{"compound": "Fe4Pt2Pd2Ni", "system": "(100) film, about 11 Å thick (on the ordered crystal's own axes), with Co for the outermost Pd", "method": "DFT-r2SCAN", "net magnetization [μ_B/atom]": 1.78}
{"compound": "FeIrCo₄", "space_group": "Pmmm", "system": "(110) face, 4.1 Å thick film", "method": "HSEsol", "remark": "not the ground state", "net magnetization [μ_B/atom]": 1.91}
{"compound": "SrMoF₆", "space_group": "I4/m", "system": "(110) face, 8.7 Å thick film", "method": "DFT-r2SCAN", "net magnetization [μ_B/atom]": 0.25}
{"compound": "Hf₂Co₆B", "space_group": "Fm-3m", "system": "(111) face, 17.2 Å thick film", "method": "DFT-r2SCAN", "net magnetization [μ_B/atom]": 0.43}
{"compound": "MnRh₆Cd₄In", "space_group": "Amm2", "method": "DFT-r2SCAN", "net magnetization [μ_B/atom]": 0.39}
{"compound": "Pd₃CoPtNi₇", "space_group": "Pmm2", "method": "DFT-r2SCAN", "remark": "doubtful: the cell isn't fully relaxed", "net magnetization [μ_B/atom]": 0.76}
{"compound": "Sc₂VFeO₆", "space_group": "P2₁/c", "method": "optB88-vdW", "net magnetization [μ_B/atom]": 0.26}
{"compound": "FeRhPd", "space_group": "P4/nmm", "system": "(100) surface, 5.4 Å film", "method": "DFT-PBEsol", "net magnetization [μ_B/atom]": 1.32}
{"compound": "MnPd2Ga", "system": "(100) film, about 8 Å thick ({110} on the underlying tetragonal axes), with Cd for the outermost Ga", "method": "DFT-PBEsol", "net magnetization [μ_B/atom]": 1.08}
{"compound": "ferropseudobrookite (FeTi₂O₅)", "system": "(001) face, 15.0 Å thick film", "method": "DFT-r2SCAN", "net magnetization [μ_B/atom]": 0.50}
{"compound": "TiAu₂", "space_group": "I4/mmm", "system": "(101) face, 9.5 Å thick film", "method": "DFT-PBEsol", "net magnetization [μ_B/atom]": 0.14}
{"compound": "CaMnFeSi₂", "space_group": "I-4m2", "system": "(100) face, 7.7 Å thick film", "method": "DFT-r2SCAN", "net magnetization [μ_B/atom]": 1.01}
{"compound": "InCrO3", "space_group": "R-3", "system": "(10-11) surface, 8.6 Å film", "method": "DFT-PBEsol", "net magnetization [μ_B/atom]": 0.40}
{"compound": "CrFe2Pd8", "space_group": "C2/m", "system": "(100) surface, 13.2 Å film", "method": "rMS-RPBEl", "remark": "not the ground state", "net magnetization [μ_B/atom]": 1.11}
{"compound": "TiVO₄", "space_group": "I4₁md", "system": "(100) face, 9.7 Å thick film", "method": "r²SCAN+D3(BJ)", "net magnetization [μ_B/atom]": 0.17}
{"compound": "K₂NaCrF₆", "space_group": "Fm-3m", "system": "(110) face, 11.7 Å thick film", "method": "DFT (LDA)", "net magnetization [μ_B/atom]": 0.30}